DFT results

Sr₂MnO₄ (No. 139), +1.6% isotropic strain within the (001) plane by DFT (PBE) => orientationally averaged effective hole mass (harmonic average) 2.195 m₀, highest spin moment of any atom 2.621 μB, strain energy per atom 4.665 meV per atom, mean in-plane stress (negative in compression) 3.659 GPa; vs experimental value: unstrained Sr2MnO4 (K2NiF4 type, I4/mmm): ordered moment = 2.42 μB (for Mn, along c, neutron diffraction)
GaBAs2 (P-4m2) by PBEsol+SOC => orientationally averaged effective hole mass (harmonic average) 0.148 m₀